Relaxed structures from a DFT study of these cases:
- the etch step (*Ge)2GeF2 + H(g) → (*Ge)GeHF2 + *Ge• (H• breaking the Ge-Ge back bond; once the site has reacted with 1 F2) on Ge(111), with one F on each top Ge atom
- the etch step H(g) → H (on the site's neighbour Ge), with the surface's Ge-Ge parted (the first reaction of H• near the Ge-Ge back bond of (*Ge)2GeF2; once the site has reacted with 1 F2) on Ge(111), with one F on each top Ge atom

They can include metastable forms, forms that only their symmetry keeps from distorting, and reference structures, such as a clean host or a free molecule. Many lattices were held, and may come from another functional. Learned potentials proposed many of the starting structures, and made any amorphous part.

A slab (11 F, 54 Ge and 10 H atoms, net moment 1 μB), relaxed in r2SCAN+rVV10 with the first 27 atoms held:
75
Lattice="11.9997 0 0 -5.9999 10.3921 0 0 0 25" pbc="T T F"
H 0 0 6
H 4 0 6
H 8 0 6
H -2 3.464 6
H 2 3.464 6
H 6 3.464 6
H -4 6.928 6
H 0 6.928 6
H 4 6.928 6
Ge 0 0 7.541
Ge 4 0 7.541
Ge 8 0 7.541
Ge -2 3.464 7.541
Ge 2 3.464 7.541
Ge 6 3.464 7.541
Ge -4 6.928 7.541
Ge 0 6.928 7.541
Ge 4 6.928 7.541
Ge 0 2.309 8.358
Ge 4 2.309 8.358
Ge 8 2.309 8.358
Ge -2 5.773 8.358
Ge 2 5.773 8.358
Ge 6 5.773 8.358
Ge -4 9.237 8.358
Ge 0 9.237 8.358
Ge 4 9.237 8.358
Ge 4.012 2.235 10.754
Ge 0.002 2.317 10.799
Ge 8.016 2.329 10.796
Ge -1.991 5.782 10.8
Ge 2.021 5.769 10.789
Ge 6 5.767 10.81
Ge -4.045 9.201 10.826
Ge 0.002 9.234 10.799
Ge 3.994 9.236 10.82
Ge 4.008 4.53 11.501
Ge 2 1.139 11.594
Ge 6.031 1.152 11.601
Ge 10.006 1.159 11.621
Ge 0.023 4.634 11.609
Ge 8.013 4.635 11.649
Ge -1.999 8.094 11.616
Ge 1.996 8.073 11.621
Ge 5.945 8.056 11.73
F 3.552 6.327 13.823
Ge 3.971 4.535 13.915
Ge 2.051 1.222 14.034
Ge 6.028 1.272 14.039
Ge 10.034 1.203 14.065
Ge 0.052 4.729 14.055
Ge 8.066 4.721 14.111
Ge -1.899 8.162 14.06
Ge 6.012 8.152 14.224
Ge 0.072 0.111 14.823
Ge 4.056 0.086 14.783
Ge -1.937 3.534 14.833
Ge 1.992 3.509 14.822
Ge 6.04 3.602 14.831
Ge -3.911 7.036 14.867
Ge 0.009 6.973 15.046
Ge 8.005 0.267 15.067
Ge 4.219 7.513 15.802
Ge 1.91 8.331 15.841
F 4.3 5.799 16.207
F 4.092 0.042 16.527
F 0.117 0.292 16.554
F 8.027 1.145 16.588
F -1.876 3.507 16.567
F 2.037 3.521 16.559
F 5.944 3.496 16.557
F -0.691 6.537 16.598
F -3.897 6.982 16.604
F 4.862 8.189 17.268
H 1.558 8.511 17.324

A slab (11 F, 54 Ge and 10 H atoms, net moment 1 μB), relaxed in r2SCAN+rVV10 with the first 27 atoms held:
75
Lattice="11.9997 0 0 -5.9999 10.3921 0 0 0 25" pbc="T T F"
H 0 0 6
H 4 0 6
H 8 0 6
H -2 3.464 6
H 2 3.464 6
H 6 3.464 6
H -4 6.928 6
H 0 6.928 6
H 4 6.928 6
Ge 0 0 7.541
Ge 4 0 7.541
Ge 8 0 7.541
Ge -2 3.464 7.541
Ge 2 3.464 7.541
Ge 6 3.464 7.541
Ge -4 6.928 7.541
Ge 0 6.928 7.541
Ge 4 6.928 7.541
Ge 0 2.309 8.358
Ge 4 2.309 8.358
Ge 8 2.309 8.358
Ge -2 5.773 8.358
Ge 2 5.773 8.358
Ge 6 5.773 8.358
Ge -4 9.237 8.358
Ge 0 9.237 8.358
Ge 4 9.237 8.358
Ge 3.996 2.235 10.76
Ge -0.01 2.32 10.791
Ge 7.993 2.318 10.794
Ge -2.004 5.778 10.798
Ge 2.017 5.754 10.812
Ge 5.982 5.78 10.797
Ge -4.002 9.225 10.781
Ge 0.063 9.195 10.837
Ge 4.025 9.24 10.805
Ge 4.007 4.522 11.539
Ge 1.977 1.137 11.595
Ge 6.007 1.135 11.609
Ge 9.994 1.167 11.612
Ge -0.001 4.627 11.627
Ge 7.986 4.631 11.611
Ge -1.996 8.094 11.608
Ge 6.01 8.087 11.647
Ge 2.092 8.04 11.727
Ge 1.929 1.223 14.035
Ge 3.953 4.489 13.967
F 3.984 6.294 14.022
Ge 5.903 1.271 14.056
Ge 9.959 1.25 14.06
Ge -0.04 4.729 14.082
Ge 7.981 4.717 14.062
Ge 5.864 8.149 14.088
Ge -2.126 8.157 14.052
Ge 1.954 8.21 14.22
Ge 3.922 0.074 14.802
Ge 11.935 0.063 14.82
Ge 7.912 0.16 14.773
Ge 1.911 3.514 14.847
Ge -2.031 3.557 14.82
Ge 6.001 3.565 14.839
Ge 7.868 7.021 14.826
Ge -0.105 7.06 14.779
F 2.886 5.733 16.375
Ge 2.975 7.482 16.358
F 4.709 7.724 16.436
F 3.968 0.034 16.544
F 8.004 0.094 16.529
F 0.012 7.032 16.536
F -0.019 0.139 16.558
F 1.891 3.256 16.564
F 6.003 3.524 16.578
F 9.962 3.527 16.562
F -4.007 6.97 16.562
H 2.431 7.98 17.685

A slab (11 F, 54 Ge and 10 H atoms, net moment 1 μB), relaxed in r2SCAN+rVV10 with the first 27 atoms held:
75
Lattice="11.9997 0 0 -5.9999 10.3921 0 0 0 25" pbc="T T F"
H 0 0 6
H 4 0 6
H 8 0 6
H -2 3.464 6
H 2 3.464 6
H 6 3.464 6
H -4 6.928 6
H 0 6.928 6
H 4 6.928 6
Ge 0 0 7.541
Ge 4 0 7.541
Ge 8 0 7.541
Ge -2 3.464 7.541
Ge 2 3.464 7.541
Ge 6 3.464 7.541
Ge -4 6.928 7.541
Ge 0 6.928 7.541
Ge 4 6.928 7.541
Ge 0 2.309 8.358
Ge 4 2.309 8.358
Ge 8 2.309 8.358
Ge -2 5.773 8.358
Ge 2 5.773 8.358
Ge 6 5.773 8.358
Ge -4 9.237 8.358
Ge 0 9.237 8.358
Ge 4 9.237 8.358
Ge 4.005 2.232 10.759
Ge 0.012 2.32 10.793
Ge 8.012 2.322 10.793
Ge 5.984 5.749 10.812
Ge -1.994 5.779 10.8
Ge 2.018 5.78 10.798
Ge -4.059 9.193 10.837
Ge 0.003 9.226 10.782
Ge 3.978 9.241 10.802
Ge 3.996 4.52 11.539
Ge 1.998 1.133 11.609
Ge 6.028 1.139 11.595
Ge 10.014 1.169 11.609
Ge 0.019 4.631 11.613
Ge 8.006 4.628 11.635
Ge -1.999 8.094 11.614
Ge 1.995 8.089 11.641
Ge 5.913 8.038 11.722
Ge 6.078 1.233 14.034
Ge 4.057 4.486 13.966
F 4.007 6.289 14.031
Ge 2.107 1.269 14.055
Ge 10.057 1.258 14.056
Ge 0.035 4.724 14.065
Ge 8.056 4.734 14.093
Ge -1.861 8.161 14.059
Ge 2.154 8.162 14.08
Ge 6.053 8.21 14.215
Ge 4.092 0.08 14.804
Ge 8.076 0.075 14.806
Ge 0.1 0.159 14.773
Ge -1.95 3.56 14.825
Ge 2.01 3.562 14.839
Ge 0.155 7.029 14.824
Ge -3.886 7.066 14.789
Ge 6.102 3.522 14.851
Ge 5.02 7.474 16.347
F 5.174 5.731 16.377
F 3.277 7.647 16.409
F 0.02 0.096 16.529
F 4.058 0.052 16.546
F 8.049 0.127 16.547
F -4.008 7.05 16.545
F 6.122 3.246 16.565
F -1.936 3.516 16.567
F 2.013 3.525 16.579
F 0.037 6.981 16.561
H 5.528 8.004 17.677

A slab (11 F, 54 Ge and 10 H atoms, net moment 1 μB), relaxed in r2SCAN+rVV10 with the first 27 atoms held:
75
Lattice="11.9997 0 0 -5.9999 10.3921 0 0 0 25" pbc="T T F"
H 0 0 6
H 4 0 6
H 8 0 6
H -2 3.464 6
H 2 3.464 6
H 6 3.464 6
H -4 6.928 6
H 0 6.928 6
H 4 6.928 6
Ge 0 0 7.541
Ge 4 0 7.541
Ge 8 0 7.541
Ge -2 3.464 7.541
Ge 2 3.464 7.541
Ge 6 3.464 7.541
Ge -4 6.928 7.541
Ge 0 6.928 7.541
Ge 4 6.928 7.541
Ge 0 2.309 8.358
Ge 4 2.309 8.358
Ge 8 2.309 8.358
Ge -2 5.773 8.358
Ge 2 5.773 8.358
Ge 6 5.773 8.358
Ge -4 9.237 8.358
Ge 0 9.237 8.358
Ge 4 9.237 8.358
Ge 3.997 2.232 10.759
Ge -0.009 2.32 10.792
Ge 7.995 2.32 10.794
Ge -2.005 5.778 10.799
Ge 2.018 5.751 10.811
Ge 5.982 5.78 10.798
Ge -4 9.222 10.78
Ge 0.066 9.194 10.837
Ge 4.029 9.238 10.804
Ge 4.007 4.519 11.539
Ge 1.978 1.134 11.591
Ge 6.011 1.134 11.607
Ge 9.994 1.166 11.612
Ge -0.002 4.626 11.63
Ge 7.984 4.632 11.615
Ge -1.994 8.094 11.609
Ge 2.096 8.037 11.724
Ge 6.012 8.086 11.651
Ge 1.935 1.217 14.028
Ge 3.952 4.468 13.967
F 3.998 6.27 14.046
Ge 5.911 1.257 14.052
Ge 9.96 1.259 14.059
Ge -0.043 4.729 14.085
Ge 7.969 4.722 14.068
Ge -2.125 8.149 14.053
Ge 5.846 8.154 14.091
Ge 1.973 8.204 14.22
Ge 3.925 0.067 14.795
Ge 11.935 0.069 14.813
Ge 7.921 0.154 14.772
Ge 1.904 3.505 14.847
Ge 6 3.547 14.84
Ge -2.039 3.564 14.821
Ge 7.854 7.028 14.828
Ge -0.094 7.062 14.776
F 2.81 5.707 16.375
Ge 2.971 7.449 16.36
F 4.713 7.615 16.449
F 3.969 0.04 16.537
F 8.002 0.096 16.528
F 0.012 7.038 16.533
F -0.03 0.127 16.552
F 1.877 3.229 16.561
F 5.999 3.501 16.579
F 9.955 3.525 16.562
F -4.018 6.975 16.564
H 2.437 7.974 17.68

A slab (11 F, 54 Ge and 10 H atoms, net moment 1 μB), relaxed in r2SCAN+rVV10 with the first 27 atoms held:
75
Lattice="11.9997 0 0 -5.9999 10.3921 0 0 0 25" pbc="T T F"
H 0 0 6
H 4 0 6
H 8 0 6
H -2 3.464 6
H 2 3.464 6
H 6 3.464 6
H -4 6.928 6
H 0 6.928 6
H 4 6.928 6
Ge 0 0 7.541
Ge 4 0 7.541
Ge 8 0 7.541
Ge -2 3.464 7.541
Ge 2 3.464 7.541
Ge 6 3.464 7.541
Ge -4 6.928 7.541
Ge 0 6.928 7.541
Ge 4 6.928 7.541
Ge 0 2.309 8.358
Ge 4 2.309 8.358
Ge 8 2.309 8.358
Ge -2 5.773 8.358
Ge 2 5.773 8.358
Ge 6 5.773 8.358
Ge -4 9.237 8.358
Ge 0 9.237 8.358
Ge 4 9.237 8.358
Ge 4.004 2.222 10.754
Ge -0.01 2.323 10.79
Ge 7.997 2.323 10.795
Ge -2.005 5.788 10.794
Ge 2.021 5.762 10.811
Ge 5.986 5.774 10.793
Ge -4.01 9.239 10.786
Ge 0.068 9.198 10.838
Ge 4.004 9.234 10.816
Ge 4.009 4.509 11.506
Ge 6.018 1.136 11.619
Ge 1.98 1.155 11.609
Ge 9.995 1.166 11.61
Ge 0 4.634 11.608
Ge 7.992 4.637 11.615
Ge -1.999 8.109 11.592
Ge 6.002 8.085 11.633
Ge 2.073 8.036 11.776
F 4.07 6.36 13.762
Ge 3.995 4.552 13.925
Ge -2.077 8.189 14.027
Ge 9.957 1.248 14.055
Ge 1.979 1.294 14.057
Ge 5.943 1.281 14.072
Ge -0.047 4.742 14.054
Ge 8.001 4.728 14.07
Ge 5.944 8.195 14.06
Ge 1.98 8.163 14.309
Ge -0.026 0.116 14.786
Ge 3.95 0.099 14.805
Ge 7.935 0.135 14.821
Ge -2.016 3.552 14.819
Ge 1.948 3.615 14.831
Ge 6.013 3.589 14.839
Ge -0.119 7.039 14.846
Ge 7.926 7.041 14.812
F 3.801 5.857 16.265
Ge 3.33 7.552 16.298
F -0.013 0.087 16.533
F 3.962 0.052 16.545
F 8.065 0.13 16.57
F -2.005 3.504 16.558
F 1.98 3.535 16.564
F 5.99 3.547 16.575
F -0.389 6.856 16.554
F -4.038 7.024 16.554
H 4.543 8.34 16.789
F 2.127 7.54 17.527
